Crystal; Space group; System; Theory; Remark; Result
ZnF2(110) slab; -; ligand transfer F* + Si(CH3)4 → CH3* + SiF(CH3)3, which hands CH3 to a top Zn atom (originally bonded to 5 F), 1.65 nm² surface cell; r2SCAN+rVV10; -; "zero-point energy correction to the activation barrier, relative to the adsorbed state -0.04 eV; ZPE(TS) − ZPE(separated reactants) -0.03 eV; zero-point vibrational energy correction to the adsorption energy before reaction 0.01 eV; ΔE_ZPE for the reaction, from isolated reactants to isolated products -0.03 eV"
NiSi; Pnma, No. 62; suspended (100)-oriented film, 0.77 nm in thickness,, conduction along [001] at 300 K, slab of 12 atomic layers cleaved to leave Si 0.87 Å above the underlying Ni plane on each face, ordered array of 5.4 O adatoms per nm² on the upper face; RPBE on rescaled r2SCAN geometries; not checked against measurements; "Sharvin conductance per width GSh/W at a Fermi-level offset of -0.2 eV 3.00 G₀/nm; Sharvin conductance per width GSh/W at a Fermi-level offset of -0.1 eV 3.55 G₀/nm; Sharvin conductance per width GSh/W at a Fermi-level offset of +0.1 eV 3.08 G₀/nm; Sharvin conductance per width GSh/W at a Fermi-level offset of +0.2 eV 3.14 G₀/nm"
gaseous RuCp2; -; name: bis(cyclopentadienyl)ruthenium; ωB97X-D3(BJ); -; "charge on the Ru atom from Hirshfeld population analysis (HPA) 0.30 e; net Hirshfeld charge per cyclopentadienyl (Cp) ligand -0.15 e"
the gas-phase dissociative ionization e⁻ + CuCl(CNMe) → Cu(CNMe)⁺ + Cl + 2 e⁻; -; CNMe: methyl isocyanide; ωB97M-V//ωB97X-D3(BJ); not checked against measurements; thermochemical onset at 0 K 10.60 eV
interstitial hydrogen in amorphous Ga2O3; -; realization no. 6 of the 180-atom cell, electron chemical potential at the CBM, atomic reference ½H2; HSE; "a learned potential made the glass; the activation energy is too high, to judge by measurements"; combined formation (lowest) and long-range migration energy, E_f + Eb, in the +1 charge state 1.13 eV
a-InGaZnO4 (low density, 5.53 g/cc); -; "In atom (neighbours O at 2.10, 2.11, 2.11, 2.19 and 2.21 Å; nearest metal Ga at 3.12 Å; 5.01 Å from the defect) at an O vacancy (charge +1; the missing O was bonded to 3 In and 1 Ga; nearest metals In at 1.7 Å, Ga at 2.0 Å, In at 2.5 Å, In at 2.5 Å and Zn at 3.3 Å)"; HSE06 on r2SCAN geometries; "a learned potential made the glass; this form is never the stable one in HSE06"; "Ns↑ − Ns↓ in the atom's PAW sphere 0.005 electrons; p spin population ρp inside the atom's PAW sphere 0.002 electrons; on-site d spin population (PAW sphere) 0.001 electrons"
monoclinic (P21/c) HfO2 with Al on 3.12% of the cation sites and F on 1.56% of the anion sites; -; stress-free, one quasi-random Hf31AlO63F cell; r2SCAN+rVV10; -; "one third of the trace of the static dielectric tensor at fixed strain 17.1; smallest principal component of the clamped static dielectric tensor 14.1; second-largest principal static permittivity at constant strain 18.0; largest principal low-frequency dielectric constant, clamped (fixed strain) 19.2"
pair of neutral V and Hf atoms in vacuum; -; lowest state found, referenced to the free atoms; scalar-relativistic LDA; not checked against measurements; "potential energy of interaction with the atoms 0.3 Å apart 9219.9 eV; potential energy of interaction with the atoms 0.35 Å apart 6129.8 eV; potential energy of interaction with the atoms 0.4 Å apart 4165.2 eV; potential energy of interaction with the atoms 0.45 Å apart 2889.2 eV; potential energy of interaction with the atoms 0.5 Å apart 2055.7 eV; potential energy of interaction with the atoms 0.6 Å apart 1109.1 eV"
Ta2N; P-31m, No. 162; interstitial copper; RPBE on r2SCAN geometries; not checked against measurements; solution energy of Cu relative to bulk Cu 4.39 eV
borosilicate glass with four B to 15 Si (modelled as Si30B8O72); -; reaction Si-O + HF → Si-F + H-O of one molecule with one Si-O bond, at one 1.63 Å bond picked for a low product, with the attacked Si bonded to 4 O, and the leaving O to 1 B and 1 Si at an angle of 137° to the bond, before the molecule comes; r2SCAN+rVV10; the glass is a bond-switching model; "QTAIM charge of the attacked Si center 3.27 e; Bader charge q(O) of the leaving atom -1.62 e"
wet-chemical oxidation of the Ge-H bond in a GeH(SiH3)F-H cluster representing SiGe by aqueous HO2⁻; -; 3 extra explicit H2O, [etchant] = 1 M, multistep oxidation pathway; PBE0-D3(BJ)/SMD//B3LYP-D4; "this method missed its lab check; the change with temperature is unreliable; ωB97M-V's barriers for Ge and SiGe are far above those from measured etch rates"; base-10 logarithm of the per-bond Eyring rate in s⁻¹ at 80 °C and an etchant concentration of 1 mol L⁻¹ -2.3
H-free amorphous silicon oxycarbide with 9 at.% C (Si42C10O64 model); -; one Ar atom, bottleneck of one cell, ring = 7 Si + 7 O, d(bottleneck center–nearest atom) = 2.26 Å in the unperturbed host, guest–host d_min = 2.60 Å for Ar···O; r2SCAN+rVV10; the glass is a bond-switching model; "site-to-site jump distance across the barrier 7.5 Å; largest net host-atom displacement for the hop across the barrier 0.2 Å; migration energy Em for that individual jump from its shallower side, computed with coarser settings 1.02 eV; energy barrier for that single jump from its lower-energy side at coarser settings 1.27 eV"
dissociation of adsorbed MoON into adsorbed MoN and O on Mo/N-terminated β-Mo2N(001); -; -; RPBE//rev-vdW-DF2; this method puts whole depositions too far uphill; ΔE of reaction with adsorbates at infinite separation 0.94 eV
SiO2 on (001) silicon (model 3); -; Si dangling bond (backed by three Si, a model of the Pb1 centre) near the interface, 1.0 Å into the Si from interface 1, total charge 0, reaction: Si• + H2 → Si-H + H; HISS; "one path at one site in one model; the same calculation in HSE06 missed its lab check"; "initial-state energy relative to the isolated neutral dangling bond and gas-phase H2 0.12 eV; apparent activation energy relative to the separated neutral dangling bond and gas-phase H2 1.32 eV; energy of the final state with respect to the neutral dangling bond plus free H2 1.16 eV; energy of the separated products relative to the separated reactants 1.15 eV"
amorphous In-Ga-Zn oxide (In:Ga:Zn = 2:1:3); -; "Zn atom (neighbours O at 1.92, 1.98, 2.01 and 2.04 Å; H at 1.70 Å; nearest metal Ga at 3.03 Å; 1.7 Å from the defect) at interstitial H (charge 0; as H on metal; nearest metals Zn at 1.7 Å, In at 2.0 Å, Zn at 2.8 Å, Zn at 2.9 Å and Zn at 3.0 Å)"; HSE06 on r2SCAN geometries; "a learned potential made the glass; the structure isn't a minimum in HSE06; the isotropic part lacks core polarization; this form is never the stable one in HSE06"; "isotropic ⁶⁷Zn hyperfine coupling constant -62.4 MHz; ⁶⁷Zn HFC tensor principal value of least magnitude -44.5 MHz; intermediate-magnitude principal value of the ⁶⁷Zn hyperfine tensor -65.9 MHz; ⁶⁷Zn HFC tensor principal value of greatest magnitude -76.7 MHz"
gaseous InHF; -; name: fluorohydridoindium; ωB97X-D3(BJ); -; ZPE 0.160 eV